Calculated properties

6H-BaFeO3 (P63/mmc) by r2SCAN meta-GGA => lattice constant a 5.625 Å, lattice constant c 13.66 Å
CaGa4O7 (C2/c), Zn substituting for Ga (site 2 of 2), 1 in 8 by OFR2 => computed widest gap near the Fermi level 2.622 eV, computed gap between filled and empty levels 0.046 eV
orthorhombic Mg₄La₂AuAg (Amm2), (1 1 0) surface plane, 6.0 Å thick film by r2SCAN meta-GGA (remark: doubtful) => density of states within about 0.2 eV of the Fermi level 0.781 states/eV per atom
PtAg3 (R-3m), (11-20) surface, 8.4 Å film by EAM (force field) => surface energy 1.35 J/m²
TaWSSe3 (P-3m1), neutral W-on-Ta antisite, 36-atom cell by r2SCAN meta-GGA => density of states within about 0.4 eV of the Fermi level 0.309 states/eV per atom
Sc8C2O (C2/m), neutral H interstitial, 33-atom cell by r2SCAN meta-GGA => density of states within about 0.4 eV of the Fermi level 0.962 states/eV per atom
cubic perovskite rubidium manganese trichloride, neutral manganese-site vacancy, 40-atom simulation cell, with respect to the elemental phases by DFT (PBEsol) => formation energy 1.50 eV
trigonal Pt₂AuTe₃ (P-3m1), (0001) surface plane, 10.2 Å thick film by HSE06 hybrid DFT => work function 5.10 eV
orthorhombic La₂STe₂ (Cmc2₁), bismuth at the tellurium position (10-fold site), sublattice concentration 1/12 by r2SCAN meta-GGA => substitution energy 2.32 eV
RbCaH2F (P4/mmm), Ba substituting for Rb, 1 in 6 by DFT (PBEsol) => substitution energy 0.00 eV
monoclinic ordered AlP₀.₂₅As₀.₇₅ (Pm), neutral interstitial arsenic, 32 atoms/cell by MS2 => net spin moment of the cell 1 μB, largest spin moment on one atom 0.155 μB
NbRhAl2, (110) film, about 8 Å thick (on the ordered crystal's own axes), with Cu for the outermost Al by HSE06 hybrid DFT => computed band gap 0.00 eV
triclinic CaGe₂O₅, lutetium at the calcium position, sublattice concentration 1/4 by DFT-LDA => computed widest gap near the Fermi level 2.496 eV, computed gap between filled and empty levels 0.000 eV
CeC2, (110) film, about 10 Å thick, with Sr for the outermost Ce by DFT (PBEsol) => work function 2.43 eV
triclinic NaLi₃H₁₂Si₈O₂₄ (P1) by r2SCAN meta-GGA (remark: doubtful: a label or description may not fit the structure that was computed) => mean distance from Li to its 5 nearest neighbours 2.167 Å
cubic InGa₆AlN₈ (F-43m) by DFT (PBEsol) => lattice constant a 9.094 Å
monoclinic ordered SnS₀.₅Se₁.₅ (Cm) by rVV10 => formation energy -0.34 eV per atom
monoclinic Cd₃Zn₂TeSe₄ (Cm) by DFT (PBEsol) => transverse speed of sound in a polycrystal 1.821 km/s, elastic Debye temperature 203.8 K
triclinic FrGaSSe (P-1), (1 0 0) surface plane, 16.6 Å thick film by r2SCAN meta-GGA => ionization potential 5.40 eV
cubic ordered Ta₀.₂₅Nb₀.₇₅C (Pm-3m), neutral carbon-site vacancy (next to 6 Nb), 32-atom simulation cell, with respect to the elemental phases by SevenNet-0 (machine-learned potential) => formation energy 0.11 eV
zinc aluminate spinel (Fd-3m), selenium at the zinc position, dopant: Se, 12.5% by evGW0@r2SCAN => computed widest gap near the Fermi level 4.872 eV, computed gap between filled and empty levels 4.872 eV
CdSn2O2Br2 (C2/m) by r2SCAN+rVV10 => lattice constant a 12.57 Å, lattice constant b 3.726 Å, lattice constant c 8.279 Å, density 5.728 g/cm³, mean distance to the nearest neighbour 2.346 Å, β of the conventional cell 125.9 °
LaFI₂, isolated sheet by DFT-LDA => ionization potential 6.67 eV
rhombohedral Mg₃InAlO₆ (R3m), neutral interstitial magnesium, 33-atom simulation cell, with respect to the elemental phases by HSE06 hybrid DFT (remark: doubtful: it includes the strain energy of another functional's geometry) => formation energy 2.40 eV